Computed values

cubic MgZr2Re [Fm-3m, no. 225]
functional: isotropic Eliashberg theory in PBEsol
superconducting transition temperature from isotropic Eliashberg theory: 0.1 K

fluorite-type PtAl2 [Fm-3m]
functional: isotropic Eliashberg theory in PBEsol
superconducting transition temperature from isotropic Eliashberg theory: 0.3 K
experiment: superconducting temperature 0.5 K (CaF2 type)

cubic Pd2AlSi [Fm-3m, no. 225]
functional: isotropic Eliashberg theory in PBEsol
superconducting transition temperature from isotropic Eliashberg theory: 3.2 K

tetragonal ThSnSe [P4/nmm, no. 129]
functional: isotropic Eliashberg theory in PBEsol
superconducting transition temperature from isotropic Eliashberg theory: 0.0 K

MgIn2 [Cmmm]
functional: isotropic Eliashberg theory in PBEsol
superconducting transition temperature from isotropic Eliashberg theory: 1.2 K

rhombohedral Li5H [R-3m, no. 166]
functional: isotropic Eliashberg theory in PBEsol
superconducting transition temperature from isotropic Eliashberg theory: 2.8 K

cubic TiC
functional: isotropic Eliashberg theory in PBEsol
superconducting transition temperature from isotropic Eliashberg theory: 0.0 K
experiment: superconducting temperature 1.1 K (half of normal resistance lost)

Ac3Sn [Pm-3m]
functional: isotropic Eliashberg theory in PBEsol
superconducting transition temperature from isotropic Eliashberg theory: 2.8 K

tetragonal ordered Na0.2Li0.8 [I4/mmm, no. 139]
functional: isotropic Eliashberg theory in PBEsol
superconducting transition temperature from isotropic Eliashberg theory: 0.0 K

orthorhombic ThSn2 [Cmcm, no. 63]
functional: isotropic Eliashberg theory in PBEsol
superconducting transition temperature from isotropic Eliashberg theory: 0.0 K

cubic La2ScMg [Fm-3m, no. 225]
functional: isotropic Eliashberg theory in PBEsol
superconducting transition temperature from isotropic Eliashberg theory: 2.6 K

hexagonal PdPt3 [P63/mmc, no. 194]
functional: isotropic Eliashberg theory in PBEsol
superconducting transition temperature from isotropic Eliashberg theory: 2.0 K

tetragonal TlInPb2 [P4/mmm, no. 123]
functional: isotropic Eliashberg theory in PBEsol
superconducting transition temperature from isotropic Eliashberg theory: 3.7 K

tetragonal LaPtGa3 [I4mm, no. 107]
functional: isotropic Eliashberg theory in PBEsol
superconducting transition temperature from isotropic Eliashberg theory: 0.8 K

hexagonal Ba2Al2GeSi [P-6m2, no. 187]
functional: isotropic Eliashberg theory in PBEsol
superconducting transition temperature from isotropic Eliashberg theory: 4.1 K

orthorhombic Sr2Ge2Bi [Cmmm, no. 65]
functional: isotropic Eliashberg theory in PBEsol
superconducting transition temperature from isotropic Eliashberg theory: 1.5 K

CsCl-type ThBi
functional: isotropic Eliashberg theory in PBEsol
superconducting transition temperature from isotropic Eliashberg theory: 3.2 K

Zr2ReTc3 [R-3m]
functional: isotropic Eliashberg theory in r²SCAN
superconducting transition temperature from isotropic Eliashberg theory: 20.7 K

trigonal BeScBr [P-3m1, no. 164]
functional: isotropic Eliashberg theory in PBEsol
superconducting transition temperature from isotropic Eliashberg theory: 1.3 K

cubic ZrRuBi [F-43m, no. 216]
functional: isotropic Eliashberg theory in PBEsol
superconducting transition temperature from isotropic Eliashberg theory: 4.9 K

CaPdH2 [P4/mmm]
functional: isotropic Eliashberg theory in PBEsol
superconducting transition temperature from isotropic Eliashberg theory: 0.2 K

tetragonal RhCd2 [P4/mmm, no. 123]
functional: isotropic Eliashberg theory in PBEsol
superconducting transition temperature from isotropic Eliashberg theory: 0.0 K

Re3B2 [P-3m1]
functional: isotropic Eliashberg theory in PBEsol
superconducting transition temperature from isotropic Eliashberg theory: 4.9 K

cubic NbCd3 [Pm-3m, no. 221]
functional: isotropic Eliashberg theory in PBEsol
superconducting transition temperature from isotropic Eliashberg theory: 0.0 K

cubic Nb3Sb [Pm-3n, no. 223]
functional: isotropic Eliashberg theory in PBEsol
superconducting transition temperature from isotropic Eliashberg theory: 0.0 K
experiment: superconducting temperature 0.2 K (A15, approximate value)

ScRhSb [F-43m]
functional: isotropic Eliashberg theory in PBEsol
superconducting transition temperature from isotropic Eliashberg theory: 0.5 K

hexagonal YScB4 [P6/mmm, no. 191]
functional: isotropic Eliashberg theory in PBEsol
superconducting transition temperature from isotropic Eliashberg theory: 0.2 K

rhombohedral Li2Zr2P3 [R-3m, no. 166]
functional: isotropic Eliashberg theory in PBEsol
superconducting transition temperature from isotropic Eliashberg theory: 0.2 K

cubic TcBe2 [Fd-3m, no. 227]
functional: isotropic Eliashberg theory in PBEsol
superconducting transition temperature from isotropic Eliashberg theory: 1.3 K

trigonal ThIrP [P3m1, no. 156]
functional: isotropic Eliashberg theory in PBEsol
superconducting transition temperature from isotropic Eliashberg theory: 0.8 K

hexagonal NaSn2 [P6/mmm, no. 191]
functional: isotropic Eliashberg theory in PBEsol
superconducting transition temperature from isotropic Eliashberg theory: 2.3 K

LaAgAl2 [R-3m]
functional: isotropic Eliashberg theory in PBEsol
superconducting transition temperature from isotropic Eliashberg theory: 1.7 K